DFT results

* Q³ α-cristobalite SiO2(101) surface (4.9 SiOH nm⁻²), band of the Si-O stretch of O bonded to Ru and Si (mixed with the motion of the slab's own bonds; one mode per cell) at the reacting site after the step O-H* + RuCp2 → O-Ru(C5H5)* + CpH, 1.6 nm² cell: r2SCAN+rVV10 (remark: not checked against measurements; the product may have lower forms) infrared intensity (per cell, field normal to the surface) 240 km/mol
* (001) face of silicon (2×1 structure, rest of the surface covered with H), band of the rock of SiH3 bonded to Ge (2 modes per cell) at the reacting site after the step SiH3Cl(g) → SiH3* + Cl* (at neighbouring atoms of two dimers in one row (bare Ge and bare Ge)), 2.4 nm² cell: rev-vdW-DF2 (remark: not checked against measurements; the product may have lower forms) infrared intensity (per cell, field normal to the surface) 0.9 km/mol